We ran HSE06 on CsCl-type IrAl (+0.75% biaxial strain parallel to (110)) and found that its lowest q = 0 optical phonon frequency ν_opt (minus sign if imaginary) is 275.4 cm⁻¹.